{"formula": "β-K2SO4-type Ba2SiO4", "case": "temperature: 300", "xc": "HSE", "lattice thermal conductivity along c at 300 K by the Boltzmann equation in HSE06 [W/(m K)]": 0.80}
{"formula": "Zn3BeO4", "sg": "I-42m", "case": "temperature: 300", "xc": "HSE", "lattice thermal conductivity along c at 300 K by the Boltzmann equation in HSE06 [W/(m K)]": 23.63}
{"formula": "K3NdSb2O6", "sg": "P-3", "case": "temperature: 300", "xc": "HSE", "lattice thermal conductivity along c at 300 K by the Boltzmann equation in HSE06 [W/(m K)]": 0.69}
{"formula": "KLi2P", "sg": "Pmmn", "case": "temperature: 300", "xc": "HSE", "lattice thermal conductivity along c at 300 K by the Boltzmann equation in HSE06 [W/(m K)]": 1.59}
{"formula": "Li3As", "sg": "P63/mmc", "case": "temperature: 300", "xc": "HSE", "lattice thermal conductivity along c at 300 K by the Boltzmann equation in HSE06 [W/(m K)]": 3.30}
{"formula": "ZrOSe", "sg": "P213", "case": "temperature: 300", "xc": "HSE", "lattice thermal conductivity along c at 300 K by the Boltzmann equation in HSE06 [W/(m K)]": 8.42}
{"formula": "Na5BiO5", "sg": "C2/m", "case": "temperature: 300", "xc": "HSE", "lattice thermal conductivity along c at 300 K by the Boltzmann equation in HSE06 [W/(m K)]": 3.34}
{"formula": "alpha-Zn2V2O7", "sg": "C2/c", "case": "temperature: 300", "xc": "HSE", "lattice thermal conductivity along c at 300 K by the Boltzmann equation in HSE06 [W/(m K)]": 3.16}
{"formula": "zinc blende CdTe", "sg": "F-43m", "case": "temperature: 300", "xc": "HSE", "lattice thermal conductivity along c at 300 K by the Boltzmann equation in HSE06 [W/(m K)]": 6.83, "lab value": "thermal conductivity 6.2 W/(m K)"}
{"formula": "Cu2HgSiTe3S", "sg": "Cm", "case": "temperature: 300", "xc": "HSE", "lattice thermal conductivity along c at 300 K by the Boltzmann equation in HSE06 [W/(m K)]": 0.93}
{"formula": "MgHg4Te5", "sg": "I-4", "case": "temperature: 300, grain: 20", "xc": "HSE", "lattice thermal conductivity along c at 300 K by the Boltzmann equation in HSE06 [W/(m K)]": 1.10}
{"formula": "TbBiO3", "sg": "R3c", "case": "temperature: 300", "xc": "HSE", "lattice thermal conductivity along c at 300 K by the Boltzmann equation in HSE06 [W/(m K)]": 3.80}
{"formula": "CuGeAsTe", "sg": "I212121", "case": "temperature: 300", "xc": "HSE", "lattice thermal conductivity along c at 300 K by the Boltzmann equation in HSE06 [W/(m K)]": 7.00}
{"formula": "AgGaTe2", "sg": "I-42d", "case": "temperature: 300", "xc": "HSE", "lattice thermal conductivity along c at 300 K by the Boltzmann equation in HSE06 [W/(m K)]": 2.09, "lab value": "thermal conductivity 1 W/(m K) (chalcopyrite, 300 K)"}
{"formula": "YSbO4", "sg": "P-1", "case": "temperature: 300", "xc": "HSE", "lattice thermal conductivity along c at 300 K by the Boltzmann equation in HSE06 [W/(m K)]": 4.37}
{"formula": "CuCdAlTe3", "sg": "Cm", "case": "temperature: 300", "xc": "HSE", "lattice thermal conductivity along c at 300 K by the Boltzmann equation in HSE06 [W/(m K)]": 4.87}
{"formula": "Ba6HfO8", "sg": "Fm-3m", "case": "temperature: 300", "xc": "HSE", "lattice thermal conductivity along c at 300 K by the Boltzmann equation in HSE06 [W/(m K)]": 1.70}
{"formula": "InOF", "sg": "Fddd", "case": "temperature: 300", "xc": "HSE", "lattice thermal conductivity along c at 300 K by the Boltzmann equation in HSE06 [W/(m K)]": 2.98}
{"formula": "AlAsO4", "sg": "P3121", "case": "temperature: 300", "xc": "HSE", "lattice thermal conductivity along c at 300 K by the Boltzmann equation in HSE06 [W/(m K)]": 5.76}
{"formula": "Sc3GaO6", "sg": "R-3", "case": "temperature: 300", "xc": "HSE", "lattice thermal conductivity along c at 300 K by the Boltzmann equation in HSE06 [W/(m K)]": 11.68}
{"formula": "MgHgZn2Se4", "sg": "I-42m", "case": "temperature: 300", "xc": "HSE", "lattice thermal conductivity along c at 300 K by the Boltzmann equation in HSE06 [W/(m K)]": 3.03}
{"formula": "Ho3CoO6", "sg": "R-3", "case": "temperature: 300", "xc": "HSE", "lattice thermal conductivity along c at 300 K by the Boltzmann equation in HSE06 [W/(m K)]": 8.97}
{"formula": "RuP4", "sg": "C2221", "case": "temperature: 300", "xc": "HSE", "lattice thermal conductivity along c at 300 K by the Boltzmann equation in HSE06 [W/(m K)]": 30.84}
{"formula": "Sr2Sn3O8", "sg": "C2/m", "case": "temperature: 300", "xc": "HSE", "lattice thermal conductivity along c at 300 K by the Boltzmann equation in HSE06 [W/(m K)]": 11.20}